Calculated properties

| Formula | Case | Theory | Remark | Result |
|---|---|---|---|---|
| gaseous Ni(NMe2) | name: (dimethylamido)nickel | ωB97X-D3(BJ) | - | stockholder (Hirshfeld) charge on Ni 0.21 e; NMe₂ fragment Hirshfeld charge -0.21 e; integrated spin density on the Ni atom (Hirshfeld partitioning) 0.82; Hirshfeld spin population on the dimethylamido ligand 0.18 |
| gaseous Ni(PF3)2⁻ | doublet, anion of: bis(trifluorophosphine)nickel | ωB97X-D3(BJ) | - | stockholder (Hirshfeld) charge on Ni -0.43 e; Hirshfeld charge on each trifluorophosphine ligand -0.29 e; integrated spin density on the Ni atom (Hirshfeld partitioning) 0.61; Hirshfeld spin population on each trifluorophosphine ligand 0.19 |
| gaseous Ni(CO)3(NH3)⁻ | doublet, in loosely held pieces, anion of: amminetricarbonylnickel | ωB97X-D3(BJ) | - | stockholder (Hirshfeld) charge on Ni -0.20 e; integrated spin density on the Ni atom (Hirshfeld partitioning) 0.10 |
| gaseous NiF(OH)⁻ | doublet, anion of: fluoro(hydroxo)nickel | ωB97X-D3(BJ) | - | stockholder (Hirshfeld) charge on Ni -0.13 e; stockholder (Hirshfeld) charge on F -0.46 e; hydroxo ligand Hirshfeld charge q(OH) -0.42 e; integrated spin density on the Ni atom (Hirshfeld partitioning) 0.93; integrated spin density on the F atom (Hirshfeld partitioning) 0.03; Hirshfeld ρs(OH ligand) 0.04 |
| gaseous NiCl2(NH3)⁺ | doublet, cation of: amminedichloronickel | ωB97X-D3(BJ) | a ground state's spin is unsure | stockholder (Hirshfeld) charge on Ni 0.51 e; Hirshfeld charge on each Cl atom 0.03 e; net Hirshfeld charge on coordinated NH₃ 0.42 e; integrated spin density on the Ni atom (Hirshfeld partitioning) 1.63; per-atom Cl Hirshfeld spin population -0.34; integrated Hirshfeld spin density on the NH₃ ligand 0.06 |
| gaseous NiCp(OH) | name: (cyclopentadienyl)(hydroxo)nickel | ωB97X-D3(BJ) | - | stockholder (Hirshfeld) charge on Ni 0.31 e; Hirshfeld fragment charge of Cp -0.05 e; hydroxo ligand Hirshfeld charge q(OH) -0.27 e; integrated spin density on the Ni atom (Hirshfeld partitioning) 1.49; sum of Hirshfeld atomic spin populations over the Cp ligand 0.31; Hirshfeld ρs(OH ligand) 0.21 |
| gaseous NiHI⁺ | doublet, rearranged, cation of: hydridoiodonickel | ωB97X-D3(BJ) | - | stockholder (Hirshfeld) charge on Ni 0.55 e; stockholder (Hirshfeld) charge on H 0.12 e; stockholder (Hirshfeld) charge on I 0.33 e; integrated spin density on the Ni atom (Hirshfeld partitioning) 1.00; integrated spin density on the H atom (Hirshfeld partitioning) 0.00; integrated spin density on the I atom (Hirshfeld partitioning) 0.00 |
| gaseous Ni(CO)3(thf)⁺ | doublet, cation of: tricarbonyl(tetrahydrofuran)nickel | ωB97X-D3(BJ) | - | stockholder (Hirshfeld) charge on Ni 0.15 e; Hirshfeld charge per carbonyl ligand 0.17 e; Hirshfeld charge on the tetrahydrofuran ligand 0.32 e; integrated spin density on the Ni atom (Hirshfeld partitioning) 0.92; Hirshfeld spin population on each CO ligand 0.00; Hirshfeld spin population on the tetrahydrofuran ligand 0.04 |
| gaseous NiCl2(thf)⁺ | doublet, in loosely held pieces, cation of: dichloro(tetrahydrofuran)nickel | ωB97X-D3(BJ) | DFT may falsely share the charge between the ion's pieces | stockholder (Hirshfeld) charge on Ni 0.20 e; lowest Cl Hirshfeld atomic charge -0.20 e; max. Hirshfeld charge on one Cl atom 0.12 e; integrated spin density on the Ni atom (Hirshfeld partitioning) 1.00; per-atom Cl Hirshfeld spin population 0.00 |
| gaseous Ni(OH)(acac)⁻ | doublet, anion of: (acetylacetonato)(hydroxo)nickel | ωB97X-D3(BJ) | - | stockholder (Hirshfeld) charge on Ni -0.02 e; hydroxo ligand Hirshfeld charge q(OH) -0.45 e; total Hirshfeld charge of the acac fragment -0.53 e; integrated spin density on the Ni atom (Hirshfeld partitioning) 0.93; Hirshfeld ρs(OH ligand) 0.04; Hirshfeld spin population on the acetylacetonato ligand 0.02 |
| gaseous Ni(MeCp)⁺ | triplet, cation of: (methylcyclopentadienyl)nickel | ωB97X-D3(BJ) | a ground state's spin is unsure | stockholder (Hirshfeld) charge on Ni 0.57 e; MeCp Hirshfeld charge 0.42 e; integrated spin density on the Ni atom (Hirshfeld partitioning) 1.35; Hirshfeld spin population on the MeCp ligand 0.65 |
| gaseous NiCl2(OMe2)⁺ | doublet, cation of: dichloro(dimethyl ether)nickel | ωB97X-D3(BJ) | a ground state's spin is unsure | stockholder (Hirshfeld) charge on Ni 0.51 e; Hirshfeld charge on each Cl atom 0.04 e; Hirshfeld charge on the dimethyl ether ligand 0.42 e; integrated spin density on the Ni atom (Hirshfeld partitioning) 1.61; lowest spin population on an individual chlorine atom from Hirshfeld analysis -0.38; most positive spin population of an individual chlorine atom from Hirshfeld analysis -0.31 |
| gaseous Ni(MeCp)H | name: hydrido(methylcyclopentadienyl)nickel | ωB97X-D3(BJ) | - | stockholder (Hirshfeld) charge on Ni 0.20 e; MeCp Hirshfeld charge -0.03 e; Hirshfeld charge of the monatomic H ligand on the Ni center -0.17 e; integrated spin density on the Ni atom (Hirshfeld partitioning) 1.62; Hirshfeld spin population on the MeCp ligand 0.33; net Hirshfeld spin population at the lone H ligand of the central Ni 0.05 |